| Crystal | Space group | System | Method | Remark | Result |
|---|---|---|---|---|---|
| ZrO2(001) (monoclinic, hydroxylated, bridging OH at 7.5 nm⁻²) | - | C atom (in C12H29N3Ta; bonded to N and 3 C) of the adsorbed product of the step O-H* + Ta(NtBu)(NEt2)3 → O-Ta(NtBu)(NEt2)2* + HNEt2, adsorbed at an areal density of 0.93/nm² | r2SCAN+rVV10 | the product may have lower forms | C-N bond distance 1.44 angstrom; r(C-C) 1.54 angstrom; vertical distance above the highest heavy atom of the adsorbate-free surface 2.8 angstrom |
| hydroxylated (-111) face of monoclinic-phase HfO2 bearing 2.3 terminal and 2.3 bridging OH groups per square nanometer | - | C atom (in C8H20N2OTa; bonded to N and 3 C) of the adsorbed product of the step O-Ta(NtBu)(NEt2)2* + H2O → O-Ta(NtBu)(NEt2)(OH)* + HNEt2 (earlier: Ta(NtBu)(NEt2)3 binds at O-H and loses NEt2 as HNEt2), adsorbed at an areal density of 0.76/nm² | r2SCAN+rVV10 | the product may have lower forms | C-N bond distance 1.49 angstrom; lower end of the C–C bond-length range 1.53 angstrom; longest C–C bond length 1.54 angstrom; vertical distance above the highest heavy atom of the adsorbate-free surface 1.8 angstrom |
| h-BN | P63/mmc | Al on B's site next to C on B's site, at the measured lattice, charge -1, C1 symmetry | DFT (PBEsol) | the defect's name may not fit its relaxed structure | minimum C-N bond distance at the defect site 1.318 angstrom |
| dried non-crystalline SiO2 with strained, surface-exposed Si and free OH at an areal density of 1.4 nm⁻² | - | C atom (bonded to N and 3 C; one of 2 alike) of intact adsorbed SiH2(NHtBu)2, adsorbed at an areal density of 0.69/nm² | r2SCAN+rVV10 | one small patch, and a learned potential made the glass; the surface is metastable, as it has a lower form | C-N bond distance 1.49 angstrom; r(C-C) 1.53 angstrom; vertical distance above the highest heavy atom of the adsorbate-free surface 2.5 angstrom |